First-principles data

1. adsorbate-free W(110) surface, ordered monolayer of the alkyne C8H6 (R-C≡CH → RCC* + ½ H2, R = phenyl), packing density 3.54 molecules/nm², 1 per supercell: rev-vdW-DF2 (remark: this kind of calculation missed its lab check; such tilts were far too large) tilt of the tails from the surface normal 31 degrees
2. interstitial vanadium inside the layer in free-standing monolayer 2H-MoTe2: r²SCAN+rVV10 (remark: not checked against measurements) formation energy when neutral (from bcc V) 0.83 eV
3. (001) silicon with Hf0.5Zr0.5O2 over an interlayer of SiO2, O atom (bonded to 1 Zr at 2.01 Å and 2 Hf at 2.05 to 2.21 Å; 4.6 Å into the amorphous Hf0.5Zr0.5O2 from the SiO2/Hf0.5Zr0.5O2 interface nearest the channel's upper face) in a stack: HSE06 ΔSCF (remark: atoms' shifts narrowly missed their lab check; one small model of the interface; a final state kept from drawing electrons into an empty level; includes this model's interface dipole) core-level O 1s binding-energy shift (relative to the mean line inside the amorphous SiO2 on the channel's upper face) -1.10 eV
4. hydroxylated monoclinic HfO2(-111), with 2.3 terminal OH and 2.3 bridging OH per nm², O atom (in C9H24HfN3O3; bonded to 2 O, and to Hf of the surface) of the adsorbed product of the step O-Hf(NEtMe)3* + O3 → O-Hf(NEtMe)2(NMeCHMe-OOOH)* (earlier: Hf(NEtMe)4 binds at O-H and loses NEtMe as HNEtMe), coverage 0.76 per nm²: r²SCAN+rVV10 (remark: the product may have lower forms) shortest bond length O-O 1.41 Å, longest bond length O-O 1.48 Å, bond length O-Hf (to the surface) 2.40 Å, height above the adsorbate-free surface's top heavy atom 0.7 Å
5. clean a-InGaZnO4 slab, surface O atom (bonded to Ga and In, and to In of the adsorbate; 0.8 Å below the adsorbate-free surface's top heavy atom; one of 2 alike) beside reacted InEt3 (split into C4H10In (on O) and C2H5 (on In)), adsorbed at a surface density of 0.86 × 10¹⁴ per cm²: r²SCAN+rVV10 (remark: one small patch, and a learned potential made the glass; other products may be lower) bond length O-Ga 1.82 Å, bond length O-In 2.12 Å, bond length O-In (to the adsorbate) 2.20 Å
6. transition state of the gas-phase ligand exchange Cu(acac)2 + SiH3N(CH3)2 → Cu(N(CH3)2)(acac) + SiH3OC(CH3)(CHC(CH3)(O)), doublet path; acac: acetylacetonate: ωB97X-D3(BJ) magnitude of the imaginary frequency 61 cm-1, total Hirshfeld charge on the first reactant's atoms 0.05 e, net spin population on the first reactant's atoms 0.64
7. dissociation of adsorbed AlBr2I into AlBr2* and I* on Al-terminated Al3Ti(110): harmonic transition-state theory on optB88-vdW//rev-vdW-DF2 (remark: the same calculation in rev-vdW-DF2 missed its lab check on barriers; no saddle was found on the path) log10 of the forward rate constant in s⁻¹ (200 °C) 12.6, log10 of the forward rate constant in s⁻¹ (300 °C) 12.8, log10 of the forward rate constant in s⁻¹ (400 °C) 12.9, log10 of the backward rate constant in s⁻¹ (300 °C, per site at unit coverages) 12.6, log10 of the reaction probability per collision from the gas (300 °C) 0.0
8. bare TiN(100) surface, reaction Ru(EtCp)2 → C14H17Ru* + H* (by C-H scission, on the surface's metal atoms; Ru(EtCp)2 = bis(ethylcyclopentadienyl)ruthenium) at a full inhibitor layer of trimethoxy(propyl)silane (bound by Si(nPr)(OMe)3 → SiC5H13O2* + CH3O*; 1.7 per nm²), 1.78 nm² supercell: optB88-vdW//r²SCAN+rVV10 (remark: not checked against measurements; from a constrained structure, not a true saddle; its electronic state is in doubt; other bonds change too) activation barrier (from the adsorbed state) 2.32 eV
9. clean (001) surface of C54-TiSi2, reaction HfCl4 → HfCl3* + Cl* at a full inhibitor layer of butylphosphonic acid (bound by BuPO3H2 → PC4H10O3* + H*; 3.8 per nm²), less one molecule per cell,, 1.57 nm² supercell: r²SCAN+rVV10 (remark: an unconfirmed saddle; other bonds change too; the slab has a lower form) reacting Hf-Cl distance at the transition state 3.27 Å, reacting Hf-Ti distance at the transition state 3.45 Å, reacting Cl-Ti distance at the transition state 2.34 Å
10. reaction Al(CH3)(Cp)* → Al(CH3)* + (Cp)* on Al/Co-terminated CoAl(110): rev-vdW-DF2 Al-C distance in the transition state (breaking bond) 3.11 Å, magnitude of the transition state's imaginary frequency (rigid slab) 110 cm-1, net Bader charge on the adsorbate in the transition state -0.05 e, zero-point correction to the forward barrier -0.02 eV
11. Si(001)-supported HfO2/SiO2 containing Al dopants, O atom (bonded to 2 Si at 1.64 to 1.65 Å with an angle of 144°; 1.6 Å from the defect's centre; at the Si/SiO2 interface at the channel's lower face) at a Si dangling bond (backed by two Si and one O) (charge 0; spin moment 1 μB; 0.5 Å into the Si from the Si/SiO2 interface at the channel's lower face) in a stack: r²SCAN ΔSCF on HSE06 geometries (remark: atoms' shifts narrowly missed their lab check; one small model of the interface; the mean of any spin-split line) core-level O 1s binding-energy shift (relative to the mean line inside the amorphous SiO2 on the channel's upper face without the defect) -1.00 eV
12. β-Si3N4, O interstitial adjacent to a Si vacancy, charge +3, spin 1/2, about C1 symmetry, nucleus: N with 2 N at 1.35 to 1.36 Å and 1 O at 1.37 Å, part of the defect and with the most spin: r²SCAN on HSE06 geometries quadrupole coupling eQVzz/h of ¹⁴N -5.97 MHz, net spin on the atom (in its Voronoi cell) 0.449 electrons
13. AlN, Sn replacing Al, direction-averaged, defect charge +1, carrier-phonon scattering not included: PBEsol (partly with r²SCAN force constants) + T-matrix and Boltzmann transport (remark: the same calculation in r2SCAN missed its lab check on dopants that give free carriers; the defect's scattering is probably a little low) lattice thermal conductivity at 300 K (1e17 defects/cm³) 311 W/(m K), lattice thermal conductivity at 300 K (1e18 defects/cm³) 299 W/(m K), lattice thermal conductivity at 300 K (1e19 defects/cm³) 241 W/(m K), lattice thermal conductivity at 300 K (1e20 defects/cm³) 125 W/(m K), lattice thermal conductivity at 300 K (1e21 defects/cm³) 37.9 W/(m K)
14. the gas-phase reaction HfCp2Cl2 + Si(OH)(NH2)3 → Hf(OSi(NH2)3)Cp2Cl + HCl, second reactant: a molecular model of a silanol on nitride; surface modeled: silicon nitride: PW6B95-D3(BJ)//ωB97X-D3(BJ) (remark: not checked against measurements; the saddle lies below the separated products) activation enthalpy at 298 K (from separated reactants, singlet path) -6.7 kJ/mol
15. cyclopentadienyl formation via cyclo[CH(SiH)CHCHCHCH]* → C5H5* + SiH* on MnP-type RhSi(011) with Si termination (lattice constants b < a < c): harmonic transition-state theory on rev-vdW-DF2 (remark: this method missed its lab check on barriers) log10 of the forward rate constant in s⁻¹ (200 °C) 6.5, log10 of the forward rate constant in s⁻¹ (300 °C) 7.7, log10 of the forward rate constant in s⁻¹ (400 °C) 8.5, log10 of the backward rate constant in s⁻¹ (300 °C, per site at unit coverages) 10.5
16. Si substituting for Hf at the 180° domain wall on (110) in ferroelectric orthorhombic (Pca2_1) HfO2, with the tetragonal pattern reversed and the polar layers in register, charge 0, defect at (0, 0, 0) of the non-polar parent's cell, one defect per 73 Å² of wall: LDA on r²SCAN+rVV10 geometries (remark: not checked against measurements; the wall is held partway through a step, so it depends on the defects' spacing) binding energy to the wall (positive if they attract) 0.359 eV
17. gas-phase EI fragmentation pathway AsH(OH) + e⁻ → As(OH) + H⁺ + 2e⁻: B2GP-PLYP-D3(BJ)//ωB97X-D3(BJ) (remark: not checked against measurements) thermochemical threshold energy at 0 K 16.31 eV
18. an isolated pair of neutral V and Hg atoms, lowest electronic state found, relative to the separate atoms: scalar-relativistic LDA (remark: not checked against measurements) interaction energy (2.2 Å apart) 0.120 eV, interaction energy (2.4 Å apart) -0.487 eV, interaction energy (2.6 Å apart) -0.660 eV
19. formation of cyclo[CCH(O)CH2CH2CCHCH2CH2]* and H* from cyclo[CCH2CH2CH(O)CHCH2CH2CH]* on the Rh(111) facet: RPBE//rev-vdW-DF2 (remark: not checked against measurements) reaction energy (each species adsorbed separately) -0.31 eV
20. the gas-phase reaction [InCl2(NEt2)]2 → 2 InCl2(NEt2): CCSD(T)//PBE0-D3(BJ) (remark: not checked against measurements) dissociation enthalpy at 298 K 264.3 kJ/mol
21. neutral Ga atom interacting with a neutral Ag atom in vacuum, lowest state found, impact parameter b = 0, vs. Ecm: scalar-relativistic MP2 (remark: not checked against measurements) distance of closest approach (at 1 eV) 1.839 Å, distance of closest approach (at 3 eV) 1.743 Å, distance of closest approach (at 10 eV) 1.567 Å, distance of closest approach (at 30 eV) 1.356 Å, distance of closest approach (at 100 eV) 1.105 Å, distance of closest approach (at 300 eV) 0.866 Å
22. Mo(110) (clean surface), reaction MoCl5 → MoCl4* + Cl* at a full inhibitor layer of benzenethiol (bound by PhSH → C6H5* + S* + ½ H2; 2.0 per nm²), 1.54 nm² supercell: rev-vdW-DF2//r²SCAN+rVV10 (remark: not checked against measurements; other bonds change too; the inhibitors move aside, over an unknown barrier) reaction energy (from the separated reactants to the adsorbed products) -3.76 eV
23. Si on the Ga site at the 180° domain boundary on the (21-30) plane in wurtzite GaN, IDB* structure, kink-kink separation 2.5 cells, kink-mediated wall motion using the existing kinks, defect charge state q = +1, areal density 1/(87 Å²) on the wall: HSE06 on r²SCAN+rVV10 geometries (remark: not checked against measurements; uncorrected for its images' field, which can attract the wall) barrier for the wall to step through the defect (easier direction) 1.687 eV, barrier for the wall to step through the defect (harder direction) 1.688 eV, highest overall climb for the wall to pass the defect (easier direction) 1.687 eV, highest overall climb for the wall to pass the defect (harder direction) 1.737 eV
24. Si(110) surface with each topmost Si atom bonded to one H atom, etch step (*Si)SiF3 + HF(g) + HF(g) → *SiH + HF(g) + SiF4(g) (HF breaking the last Si-Si back bond, with a second HF as the proton's relay; once the site has reacted with 2 HF), 1.25 nm² surface cell: HSE06-D3(BJ)//r²SCAN+rVV10 with a ωB97M-V cluster correction (remark: not checked against measurements; may include the relief of strain in an etched pit) reaction energy (from the separated reactants to the separated products) -2.60 eV, reaction energy (from the separated reactants to the adsorbed products, before desorption) -3.05 eV, desorption energy of both gaseous products 0.46 eV
25. Co (Fm-3m), freestanding 0.4-nm-thick (111)-oriented thin film, number of atomic layers: 2, T: 300 K, transport axis: [1-21]: r²SCAN on rescaled PBEsol geometries (remark: not checked against measurements) ballistic conductance per width (Fermi level shifted by -0.2 eV) 5.68 G₀/nm, ballistic conductance per width (Fermi level shifted by -0.1 eV) 5.55 G₀/nm, ballistic conductance per width (Fermi level shifted by +0.1 eV) 5.15 G₀/nm, ballistic conductance per width (Fermi level shifted by +0.2 eV) 5.26 G₀/nm
26. acetylacetone (enol) adsorbed on bare rutile TiO2(110), coverage 0.87 per nm², reacted: split into C5H7O2 (on Ti) and H (on O), 1 O-H bond opened: RPBE-D3//r²SCAN+rVV10 (remark: depends on the slab's thickness; other products may be lower) reactive adsorption energy from the gas (negative if exothermic) -1.68 eV
27. Ir(111) slab with a p(2×2) array of O adatoms in threefold fcc positions (¼ monolayer), C atom (in C6H5CoO; bonded to H, 2 C and Co; one of 5 alike) of reacted CoCp(CO)2 (split into C6H5CoO (on Ir) and CO (on Ir)), adsorbed at a surface density of 0.98 × 10¹⁴ per cm²: r²SCAN+rVV10 (remark: other products may be lower) bond length C-H 1.08 Å, shortest bond length C-C 1.42 Å, longest bond length C-C 1.43 Å, bond length C-Co 2.06 Å, height above the adsorbate-free surface's top heavy atom 2.9 Å
28. TaCl4⁺ + CF3 + 2e⁻ channel in electron ionization of gas-phase Ta(CF3)Cl4: PBE0-D3(BJ)//ωB97X-D3(BJ) (remark: not checked against measurements) thermochemical threshold energy at 0 K 9.14 eV
29. gas-phase dissociation Mo(MeCp)(CO)(NO)⁺ → Mo(MeCp)(CO) + NO⁺: ωB97M-V//ωB97X-D3(BJ) (remark: not checked against measurements; far from the other functionals; the double hybrid and the other functionals disagree; a ground state's spin is unsure) dissociation energy at 0 K 5.45 eV
30. P21/c HfO2 co-doped with 6.25% Y and 3.12% Ti on the cation sublattice, charge-compensated by vacancies on 1.56% of O sites, cell and ions relaxed to zero stress, single Hf29Y2TiO63 SQS cell: HSE06 on r²SCAN+rVV10 geometries (remark: not checked against measurements) highest filled level relative to the polar Pca21 phase's (aligned at the anions) 0.03 eV, lowest empty level relative to the polar Pca21 phase's (aligned at the anions) 0.00 eV
31. amorphous In-Ga-Zn oxide (In:Ga:Zn = 1:1:4), O atom (bonded to 1 Ga and 3 Zn at 1.85 to 2.07 Å), defect-free, quenched sample 1: r2SCAN (remark: such values missed their lab check; a learned potential made the glass) quadrupole coupling C_Q of ¹⁷O -2.42 MHz, field-gradient asymmetry η 0.09
32. polar orthorhombic (Pca21) ZrO2 with Sc on 6.25% of the cation sites and compensating vacancies on 1.56% of the O sites, (111) film at -1% biaxial strain, one quasi-random Zr30Sc2O63 cell, uniform polarization reversal with the polar and spacer layers swapping roles: r2SCAN (remark: not checked against measurements) switching barrier 37.6 meV per formula unit, energy of the reversed state relative to the start, with the dopants left in place 15.5 meV per formula unit, spontaneous polarization (half the charge switched along c) 50.2 μC/cm²